First-principles data

Compound	System	Functional	Remark	Result
amorphous SiO2 with 4.1 OH per nm²	bis(cyclopentadienyl)ruthenium adsorbed on a full inhibitor layer of butylphosphonic acid (bound by BuPO3H2 + OH* → PC4H10O3* + H2O; 3.4 per nm²), 1.45 nm² cell, gas at 10 Pa	transition-state theory on r2SCAN+rVV10	not checked against measurements; one patch of a glass that a learned potential made; the slab has a lower form; with estimated vibrations	log10 of the equilibrium fractional coverage of the molecular (non-dissociated) precursor state at 250 °C, ignoring its reactions -5.4
pristine Ru(0001)	HfCl4 adsorbed on a full inhibitor layer of aniline (bound by aniline → C6H6N* + ½ H2; 1.9 per nm²), less one molecule per cell,, A = 1.57 nm², P = 10 Pa	transition-state theory on rev-vdW-DF2//r2SCAN+rVV10	not checked against measurements; with estimated vibrations	log10 of the equilibrium fractional coverage of the molecular (non-dissociated) precursor state at 250 °C, ignoring its reactions 0.0
amorphous Al$_{2}$O$_{3}$ film surface with an areal OH density of 7.2/nm²	H2 adsorbed on a full inhibitor layer of acetic acid (bound by AcOH + OH* → C2H3O2* + H2O; 5.4 per nm²), A = 1.11 nm², P = 10 Pa	transition-state theory on r2SCAN+rVV10	this method missed its lab check on layers' densities and losses; one patch of a glass that a learned potential made; the reference surface relaxed to a lower form; the slab has a lower form	log10 of the equilibrium fractional coverage of the molecular (non-dissociated) precursor state at 250 °C, ignoring its reactions -7.8
β-Si3N4(0001) with 6.0 OH and 6.0 NH per nm²	bis(cyclopentadienyl)dihydridomolybdenum adsorbed, 1.50 nm² cell, gas at 10 Pa	transition-state theory on ωB97M-V//r2SCAN+rVV10	not checked against measurements; the slab has a lower form	log10 of the equilibrium fractional coverage of the molecular (non-dissociated) precursor state at 250 °C, ignoring its reactions -5.0
hydroxylated monoclinic ZrO2(-111), with 4.5 bridging OH per nm²	MoCl5 adsorbed on a full inhibitor layer of acetic acid (bound by AcOH + OH* → C2H3O2* + H2O; 4.5 per nm²), less one molecule per cell,, 1.33 nm² cell, gas at 10 Pa	transition-state theory on HSE06-D3(BJ)//r2SCAN+rVV10	not checked against measurements; with estimated vibrations	log10 of the equilibrium fractional coverage of the molecular (non-dissociated) precursor state at 400 °C, ignoring its reactions -5.6
Cu$_{2}$O(100) surface bearing 5.6 bridging OH groups per nm², representing the native oxide of copper	H2O adsorbed on a full inhibitor layer of bis(dimethylamino)dimethylsilane (bound by SiMe2(NMe2)2 + H* → SiC4H12N* + C2H7N; 1.4 per nm²), A = 1.43 nm², P = 10 Pa	transition-state theory on HSE06-D3(BJ)//r2SCAN+rVV10	r2SCAN+rVV10 missed its lab check on layers' densities and losses	log10 of the equilibrium fractional coverage of the molecular (non-dissociated) precursor state at 250 °C, ignoring its reactions -7.2
amorphous Ta$_{2}$O$_{5}$ film surface with an areal OH density of 4.7/nm²	tricarbonyl(trimethylenemethane)ruthenium adsorbed on a full inhibitor layer of acetylacetone (enol) (bound by Hacac + OH* → C5H7O2* + H2O; 3.1 per nm²), A = 1.27 nm², P = 10 Pa	transition-state theory on ωB97M-V//r2SCAN+rVV10	not checked against measurements; one patch of a glass that a learned potential made; the slab has a lower form; with estimated vibrations	log10 of the equilibrium fractional coverage of the molecular (non-dissociated) precursor state at 250 °C, ignoring its reactions -7.1
pristine W(110)	bis(ethylbenzene)molybdenum adsorbed on a full inhibitor layer of acetic acid (bound by AcOH → C2H3O2* + ½ H2; 7.4 per nm²), less one molecule per cell,, A = 1.48 nm², P = 10 Pa	transition-state theory on optB88-vdW//r2SCAN+rVV10	not checked against measurements; with estimated vibrations	log10 of the equilibrium fractional coverage of the molecular (non-dissociated) precursor state at 250 °C, ignoring its reactions -7.7
pristine Cu(111)	tricarbonyl(trimethylenemethane)ruthenium adsorbed on a full inhibitor layer of benzenethiol (bound by PhSH → C6H5S* + ½ H2; 5.4 per nm²), less one molecule per cell,, A = 1.48 nm², P = 10 Pa	transition-state theory on r2SCAN+rVV10	not checked against measurements; with estimated vibrations	log10 of the equilibrium fractional coverage of the molecular (non-dissociated) precursor state at 250 °C, ignoring its reactions -10.2
amorphous HfO$_{2}$ film surface with an areal OH density of 6.7/nm²	HfI4 adsorbed on a full inhibitor layer of (dimethylamino)trimethylsilane (bound by SiMe3(NMe2) + H* → SiC3H9* + C2H7N; 2.5 per nm²), less one molecule per cell,, A = 1.19 nm², P = 10 Pa	transition-state theory on r2SCAN+rVV10	not checked against measurements; it binds more strongly between the inhibitors; one patch of a glass that a learned potential made; with estimated vibrations	log10 of the equilibrium fractional coverage of the molecular (non-dissociated) precursor state at 250 °C, ignoring its reactions -2.6
pristine Mo(110)	bis(tert-butylimido)bis(dimethylamido)molybdenum adsorbed on a full inhibitor layer of acetylacetone (enol) (bound by Hacac → C5H7O2* + ½ H2; 3.3 per nm²), less one molecule per cell,, A = 1.54 nm², P = 10 Pa	transition-state theory on r2SCAN+rVV10	not checked against measurements; with estimated vibrations	log10 of the equilibrium fractional coverage of the molecular (non-dissociated) precursor state at 250 °C, ignoring its reactions -7.4
Ge(100)-(2×1), with one H on each dimer atom	SiH4 adsorbed, 1.28 nm² cell, gas at 10 Pa	transition-state theory on ωB97M-V//r2SCAN+rVV10	not checked against measurements	log10 of the equilibrium fractional coverage of the molecular (non-dissociated) precursor state at 250 °C, ignoring its reactions -7.5
bare TiN(100)	HfCl4 adsorbed on a full inhibitor layer of butanethiol (bound by BuSH → C4H9S* + ½ H2; 5.6 per nm²), 1.78 nm² cell, gas at 10 Pa	transition-state theory on optB88-vdW//r2SCAN+rVV10	not checked against measurements; the reference layer relaxed to a lower form; with estimated vibrations	log10 of the equilibrium fractional coverage of the molecular (non-dissociated) precursor state at 250 °C, ignoring its reactions -9.2
amorphous TiO2 with 4.1 OH per nm²	tetrakis(dimethylamido)titanium adsorbed on a full inhibitor layer of aniline (bound by aniline + OH* → C6H6N* + H2O; 2.7 per nm²), 1.46 nm² cell, gas at 10 Pa	transition-state theory on r2SCAN+rVV10	not checked against measurements; it binds more strongly between the inhibitors; one patch of a glass that a learned potential made; rates may be too high at low temperature; with estimated vibrations	log10 of the equilibrium fractional coverage of the molecular (non-dissociated) precursor state at 250 °C, ignoring its reactions -4.8